r2SCAN on HSE06 geometries predicts that an oxygen-site vacancy neighboring a magnesium-site vacancy in periclase (MgO) (charge +1, spin 1/2, about C4v symmetry, nucleus: Mg with 6 O at 2.00 to 2.24 Å, 2.24 Å from the atom with the most spin) (remark: the isotropic part lacks core polarization) has an isotropic hyperfine constant a(²⁵Mg) of 4.62 MHz and an axial component b of the ²⁵Mg hyperfine tensor (A_∥ = A_iso + 2b) of -0.62 MHz.
PBEsol on HSE06 geometries predicts that a carbon-site vacancy neighboring magnesium substituting for silicon in 4H-SiC (4H polytype, charge +1, spin 1/2, on the hexagonal site of Si and the quasi-cubic site of C, about C1 symmetry, nucleus: Mg with 3 C at 2.08 to 2.21 Å, part of the defect, 2.21 Å from the atom with the most spin) (remark: the isotropic part lacks core polarization) has an isotropic hyperfine constant a(²⁵Mg) of 3.42 MHz and an axial component b of the ²⁵Mg hyperfine tensor (A_∥ = A_iso + 2b) of -2.68 MHz.